DFT results

According to r2SCAN on HSE06 geometries, Hg on Ge's site in rutile GeO2 in P42/mnm (charge -1, spin 1/2, about D2h symmetry, nucleus: Ge with 6 O at 1.85 to 1.90 Å, 3.45 Å from the atom with the most spin, mean of 4 alike) (remark: the isotropic part lacks core polarization) has an isotropic component of the germanium-73 hyperfine tensor of 1.22 MHz and a b(⁷³Ge) (hyperfine tensor with A∥ = a + 2b) of -0.14 MHz. According to r2SCAN on HSE06 geometries, N on Ge's site next to interstitial O in diamond-cubic Ge in Fd-3m (at the measured lattice, charge 0, spin 1/2, about C1 symmetry, nucleus: Ge with 4 Ge at 2.45 Å, 4.03 Å from the atom with the most spin, the higher in isotropic coupling's size of 2 such) (remark: the isotropic part lacks core polarization) has an isotropic component of the germanium-73 hyperfine tensor of -15.7 MHz and a b(⁷³Ge) (hyperfine tensor with A∥ = a + 2b) of -1.94 MHz.